- PtTeSe4 (P-1), sheet, 1 layer: HSEsol ionization potential 5.7 eV
- CoCl3, neutral Co vacancy in a sheet, 32-atom cell: mBEEF ionization potential 7.6 eV
- MgHg₄SeTe₄ (Imm2), (100) surface, 9.1 Å film: HSE06 ionization potential 5.5 eV
- In₃AlSb₄ (P3m1), (112̄0) surface, 9.1 Å film: PBEsol ionization potential 4.9 eV
- Cd₃HgS₂Te₂ (P3m1), (112̄0) surface, 4.4 Å film: BEEF-vdW ionization potential 5.9 eV
- Mo₂RuTe₄ (P1̄), (100) surface, 13.8 Å film: LDA ionization potential 4.8 eV
- VOF (P4₁2₁2), (001) surface, 12.1 Å film: r²SCAN ionization potential 3.9 eV
- MgZnS₂ (P3m1), (112̄0) surface, 3.9 Å film: r²SCAN ionization potential 6.8 eV